Computed values

Q: What does r2SCAN+rVV10 on r2SCAN geometries give for cleavage through a sheet of Rh on Al sites in the (111) plane of Al in Fm-3m (3.63 Rh per nm² or 1 per 4 primitive cells of the plane, neutral cell, cut between atomic planes 2.30 Å apart) (remark: not checked against measurements)?
A: The change in rigid work of separation per Rh atom relative to the pure crystal is 0.42 eV, the rigid-block cohesive strength estimated at the separation of maximum traction in r2SCAN is 16.1 GPa and the relative shift of the maximum traction from the pure-crystal value, estimated at the opening of maximum traction in r2SCAN is 15.0 %.